Formula; Space group; System; Functional; Remark; Result
NaKI2; R-3m; (0001) biaxial strain, ε∥ = +3%, ε⊥ = 0; r2SCAN; -; "energy relative to the unstrained cell 6.187 meV/atom; mean in-plane stress, positive in tension 0.817 GPa"
sodium lanthanum titanate; P4/mmm; under uniaxial strain of -1.6% in the [110] direction; PET-OMAD-S+D3(BJ) (machine-learned potential); -; "energy relative to the unstrained cell 2.322 meV/atom; uniaxial stress, positive in tension -4.057 GPa"
Sn4Cu; Ccce; -3% (010) biaxial strain; PET-MAD-S 1.6 (machine-learned potential); doubtful; "energy relative to the unstrained cell 17.23 meV/atom; mean in-plane stress, positive in tension -3.844 GPa"
Nb3TaP4; C2; under uniaxial strain of +1.5% in the [100] direction; r2SCAN; -; "energy relative to the unstrained cell 4.123 meV/atom; uniaxial stress, positive in tension 5.635 GPa"
lonsdaleite (C); P63/mmc; -2% biaxial strain in the (0001) plane; MACE-MPA-0 (machine-learned potential); -; "energy relative to the unstrained cell 18.75 meV/atom; mean in-plane stress, positive in tension -27.20 GPa"
yttrium nickel borocarbide; I4/mmm; -1.5% (110) biaxial strain; MACE-MPA-0 (machine-learned potential); -; "energy relative to the unstrained cell 5.910 meV/atom; mean in-plane stress, positive in tension -5.965 GPa"
Ru2SnPb3O9; P4/mmm; +0.5% (110) biaxial strain; SevenNet-0 (machine-learned potential); -; "energy relative to the unstrained cell 0.431 meV/atom; mean in-plane stress, positive in tension 1.042 GPa"
Co3PtSi4; Amm2; (010) biaxial strain, ε∥ = +1.5%, ε⊥ = 0; MACE-MPA-0 (machine-learned potential); -; "energy relative to the unstrained cell 6.625 meV/atom; mean in-plane stress, positive in tension 5.651 GPa"
Zn4MgO5; I-4m2; +3% (110) biaxial strain; rigid-ion Morse (force field); -; "energy relative to the unstrained cell 4.036 meV/atom; mean in-plane stress, positive in tension 1.659 GPa"
HZO; Pmmn; -0.8% (001) biaxial strain; LDA; -; "energy relative to the unstrained cell 2.939 meV/atom; mean in-plane stress, positive in tension -5.179 GPa"
MnCoTe2; Pmma; -3% biaxial strain in the (001) plane, other dimensions held; PBEsol; doubtful; energy relative to the unstrained cell 19.19 meV/atom
Co10B4CTe; I422; (001) biaxial strain, ε∥ = -3%, ε⊥ = 0; MACE-MPA-0 (machine-learned potential); -; "energy relative to the unstrained cell 31.24 meV/atom; mean in-plane stress, positive in tension -19.63 GPa"
Co2ZnS4; Fd-3m; under uniaxial strain of +3% in the [001] direction, other dimensions fixed; PBEsol; -; "energy relative to the unstrained cell 7.246 meV/atom; uniaxial stress, positive in tension 5.263 GPa"
CuAg6Co5; P3m1; -2.4% (10-10) biaxial strain; MACE-MPA-0 (machine-learned potential); -; "energy relative to the unstrained cell 10.16 meV/atom; mean in-plane stress, positive in tension -4.752 GPa"
ZrTiO4; Cmmm; +1.5% shear strain between [100] and [001]; CHGNet 0.3.0 (machine-learned potential); -; "energy relative to the unstrained cell 0.857 meV/atom; shear stress 1.564 GPa"
Sn3Ge3N8; P-6; under uniaxial strain of +2% in the [1-100] direction, other dimensions fixed; PBEsol; -; "energy relative to the unstrained cell 2.678 meV/atom; uniaxial stress, positive in tension 3.330 GPa"
CdHgSe2; P3m1; strained +4.5% in shear between [1-100] and [0001]; Stillinger-Weber (force field); -; "energy relative to the unstrained cell 3.913 meV/atom; shear stress 0.994 GPa"
GaSc5Y2N8; P4/mmm; +2% (001) biaxial strain; PBEsol; -; "energy relative to the unstrained cell 10.68 meV/atom; mean in-plane stress, positive in tension 6.880 GPa"
WInO3; Pm-3m; under uniaxial strain of +0.75% in the [001] direction; PBEsol; -; "energy relative to the unstrained cell 0.748 meV/atom; uniaxial stress, positive in tension 2.421 GPa"
Ni3PdGe2Si2; Pm; +1% (001) biaxial strain; MACE-MPA-0 (machine-learned potential); -; "energy relative to the unstrained cell 1.542 meV/atom; mean in-plane stress, positive in tension 1.795 GPa"
Fe3RuC4; R3; -1.5% (11-20) biaxial strain; LDA; -; "energy relative to the unstrained cell 5.952 meV/atom; mean in-plane stress, positive in tension -7.618 GPa"
AuSbTe2; R3m; (11-20) biaxial strain, ε∥ = -4.5%, ε⊥ = 0; PBE; doubtful; energy relative to the unstrained cell 50.21 meV/atom
Al2Os; I4/mmm; +1.6% (001) biaxial strain; PBEsol; -; "energy relative to the unstrained cell 8.418 meV/atom; mean in-plane stress, positive in tension 5.989 GPa"
Co2Nb; Fd-3m; +0.5% (111) biaxial strain; PET-OMat-S (machine-learned potential); -; "energy relative to the unstrained cell 0.821 meV/atom; mean in-plane stress, positive in tension 2.016 GPa"